SnSeO4 (space group #62), In dopant on a Sn site, site fraction 1/4 by HSEsol -> calculated energy gap between occupied and unoccupied states 1.296 eV, net spin magnetic moment per cell 1 Bohr magnetons, maximum spin magnetic moment on a single atom 0.176 Bohr magnetons
GeSi2C2Sn (space group #156) by PET-OMat-S (machine-learned potential) -> VRH shear modulus G 59.76 GPa, Young's modulus (Voigt–Reuss–Hill average) 151.6 GPa, second-order elastic constant C11 183.1 GPa, second-order elastic constant C12 63.12 GPa, second-order elastic constant C13 60.74 GPa, second-order elastic constant C33 256.3 GPa
pyrite-type RuSe2, (001)-oriented surface, 11.9 Å slab by DFT-PBEsol -> conduction band minimum below the vacuum level 4.56 eV
Mo2S3Se (space group #11), 2D sheet, 2-layer stack by r2SCAN+D3(BJ) -> ionization potential (IP) 5.21 eV
Cd5STe4 (space group #160) by PBE+D3 -> calculated E_g (direct) 0.270 eV
AuAg, (11-20) film, about 9 Å thick ({110} on the underlying cubic axes), with Mg for the outermost Ag by DFT (LDA) -> average DOS within approximately ±0.2 eV of the Fermi level 0.307 states/eV per atom
Nb3Au2, slab model of the (001) surface, around 8 angstroms thick, outermost gold swapped out for cadmium by DFT-PBEsol -> vacuum work function 4.19 eV
Zn5S4Se (space group Imm2), (100) surface, 5.7 Å film by DFT-r2SCAN -> surface energy γ 0.55 J m⁻²
Fe3Sn (space group #194), (0001)-oriented surface, 6.4 Å slab by DFT-PBEsol (remark: doubtful) -> average DOS within approximately ±0.2 eV of the Fermi level 0.708 states/eV per atom, spin polarization near E_F -27.22 %
WTiSi2 (space group #187), (010)-oriented surface, 5.9 Å slab by DFT-PBE -> surface energy γ 2.05 J m⁻²
theta-Al2O3 (space group C2/m), (100) surface, 5.8 Å film by HSE06+D3(BJ) -> calculated E_g (direct) 5.896 eV [experiment: bulk Al2O3 (sapphire, R-3c): band gap 9.0 eV (300 K)]
VSSe (space group P3m1), sheet, 2 layers by PBE+D3(BJ) -> cleaving energy 0.67 J m⁻²
Al2InGa3P6 (space group #8) by DFT-PBE (remark: doubtful: it includes the strain energy of another functional's geometry) -> enthalpy of mixing ΔH_mix from the Cm end members InGaP2 and AlGaP2 1.174 meV per atom
Sr3AsCl3 (space group Pm-3m), neutral Cl vacancy, 28-atom cell by DFT-HSE06 -> calculated largest E_g near the Fermi energy 1.000 eV, calculated energy gap between occupied and unoccupied states 0.905 eV, net spin magnetic moment per cell 1 Bohr magnetons, maximum spin magnetic moment on a single atom 0.024 Bohr magnetons
TiSiO4 (space group #65), (100)-oriented surface, 6.3 Å slab by DFT-PBE -> surface energy γ 0.34 J m⁻²
Ni2Cu3 (space group #12), (001)-oriented surface, 12.0 Å slab by DFT-PBE -> surface energy γ 2.28 J m⁻²